Calculations on the RbLaO2(10-14)/BaF2(111) heterojunction, fit 2 with r2SCAN+rVV10 with HSE06 band edges yield a barrier height for holes going from RbLaO2 to BaF2 of 3.87 eV and a barrier height for electrons going from BaF2 to RbLaO2 of -0.217 eV. With r2SCAN+rVV10 with HSE06 band edges, we obtain for the La2O2S(0001)/hexagonal MoTe2(0001) heterojunction a barrier height for holes going from La2O2S to MoTe2 of -0.548 eV and a barrier height for electrons going from MoTe2 to La2O2S of 2.33 eV. Calculations on the InGaO3(0001)/Bi2Al4O9(100) heterojunction with r2SCAN+rVV10 with HSE06 band edges yield a barrier height for holes going from InGaO3 to Bi2Al4O9 of -1.80 eV and a barrier height for electrons going from Bi2Al4O9 to InGaO3 of -2.36 eV. With r2SCAN+rVV10 with HSE06 band edges, we obtain for I-42d CuAlS2(101) on Fm-3m HfO2(111), fit 2 a barrier height for holes going from CuAlS2 to HfO2 of 3.15 eV and a barrier height for electrons going from HfO2 to CuAlS2 of 0.857 eV. Calculations on the MoO3(100)/P(010) heterojunction with r2SCAN+rVV10 with HSE06 band edges yield a barrier height for holes going from MoO3 to P of -3.15 eV and a barrier height for electrons going from P to MoO3 of -0.341 eV. Calculations on the cubic ZnS(110)/TiNb3O6(10-11) heterojunction with r2SCAN+rVV10 with HSE06 band edges yield a barrier height for holes going from ZnS to TiNb3O6 of -0.666 eV and a barrier height for electrons going from TiNb3O6 to ZnS of 1.39 eV. With r2SCAN+rVV10 with HSE06 band edges, we obtain for P3121 AlPO4(0001) on P63/mmc MoTe2(0001) a barrier height for holes going from AlPO4 to MoTe2 of -3.08 eV and a barrier height for electrons going from MoTe2 to AlPO4 of 3.55 eV. Calculations on the hexagonal MoTe2(0001)/CaAl4O7(100) heterojunction with r2SCAN+rVV10 with HSE06 band edges yield a barrier height for holes going from MoTe2 to CaAl4O7 of 1.89 eV and a barrier height for electrons going from CaAl4O7 to MoTe2 of -2.78 eV. With r2SCAN+rVV10 with HSE06 band edges, we obtain for the CaMg2As2(10-11)/ZnO(10-10) heterojunction a barrier height for holes going from CaMg2As2 to ZnO of 2.26 eV and a barrier height for electrons going from ZnO to CaMg2As2 of 1.58 eV. Calculations on the GaP(110)/cubic C(110) heterojunction, fit 2 with r2SCAN+rVV10 with HSE06 band edges yield a barrier height for holes going from GaP to C of 0.172 eV and a barrier height for electrons going from C to GaP of -2.92 eV. Calculations on the Sc2O3(100)/Ba2ZrS4(001) heterojunction with r2SCAN+rVV10 with HSE06 band edges yield a barrier height for holes going from Sc2O3 to Ba2ZrS4 of -1.87 eV and a barrier height for electrons going from Ba2ZrS4 to Sc2O3 of 2.45 eV. With r2SCAN+rVV10 with HSE06 band edges, we obtain for the LaBr3(10-10)/GaS(0001) heterojunction a barrier height for holes going from LaBr3 to GaS of -1.54 eV and a barrier height for electrons going from GaS to LaBr3 of 0.581 eV.